Simulation summary

At the SevenNet-l3i5 (machine-learned potential) level, S5 Sb1 Ta1 [I4mm] shows a lowest zone-center optical phonon frequency (negative if imaginary) of -75.75 1/cm.
At the PET-MAD-S 1.6 (machine-learned potential) level, CsTlPtCl3Br3 [R3m] shows a lowest zone-center optical phonon frequency (negative if imaginary) of 15.04 1/cm.
According to GGA-PBE, a 2D sheet of S1 Se1 Sn1 (both in-plane lattice constants changed by +1.6%) has a lowest zone-center optical phonon frequency (negative if imaginary) of 124.8 1/cm.
According to PET-OMAD-S (machine-learned potential), C1 N1 Ta1 W1 [P3m1] has a lowest zone-center optical phonon frequency (negative if imaginary) of 60.77 1/cm.
At the MACE-MPA-0 (machine-learned potential) level, O9 Pb3 Ti2 Zr1 [P4/mmm] shows a lowest zone-center optical phonon frequency (negative if imaginary) of -211.4 1/cm.
At the PET-OMat-S (machine-learned potential) level, ordered Zn₀.₇₅Hg₀.₂₅Se₀.₂₅Te₀.₇₅ [R3m] shows a lowest zone-center optical phonon frequency (negative if imaginary) of 23.46 1/cm.
According to MACE-MPA-0+D3(BJ) (machine-learned potential), Ga1 Lu1 O3 [P6₃/mmc] (under uniaxial strain of -2.4% in the [11̄00] direction) has a lowest zone-center optical phonon frequency (negative if imaginary) of 73.11 1/cm.
According to CHGNet 0.3.0 (machine-learned potential), La1 Mg1 O4 Sc1 [I4mm] has a lowest zone-center optical phonon frequency (negative if imaginary) of -230.3 1/cm.
At the GGA-PBE level, LaYO3 [P3m1] (+2.4% uniaxial strain along [1-100]) shows a lowest zone-center optical phonon frequency (negative if imaginary) of 110.7 1/cm, a relative permittivity ε_r (electronic contribution, averaged over directions) of 4.602 and a mean long-wavelength refractive index of 2.145.
At the GGA-PBE level, Mo3Al [Fm-3m] shows a lowest zone-center optical phonon frequency (negative if imaginary) of 167.1 1/cm.
At the GGA-PBEsol level, In1 S3 Sc1 [P6₃/mmc] shows a lowest zone-center optical phonon frequency (negative if imaginary) of 41.91 1/cm.
At the PET-OMat-S (machine-learned potential) level, ordered Ta₀.₇₅Nb₀.₂₅P [Pmm2] shows a lowest zone-center optical phonon frequency (negative if imaginary) of 113.3 1/cm.